Simulation summary

When MgNb2Co3Bi3 (space group Cc) is calculated with r²SCAN, the shear modulus is 66.7 GPa, the Young's modulus is 170 GPa, the Poisson ratio is 0.28, the density is 10 g/cm³, the hydrostatic bulk modulus is 128 GPa and the universal anisotropy index is 0.19.
We ran r²SCAN on BaPdInGe2 (space group #107) and found that its quadrupole coupling size (Pd) is 12.6 MHz, its highest NQR line (Pd) is 3.78 MHz, its field gradient Vzz (In) is -8.18 ×10²¹ V/m², its field gradient's asymmetry (In) is 0.00, its quadrupole coupling size (In) is 153 MHz and its highest NQR line (In) is 25.5 MHz.
We ran r²SCAN+rVV10 on CrRhSe4 (space group #12) and found that its net moment is 0.00 μB per atom.
When Ca2Cu3Ge (space group #194) is calculated with r²SCAN, the interband ε2 (3 eV) is 11 and the interband ε2 (5 eV) is 5.1.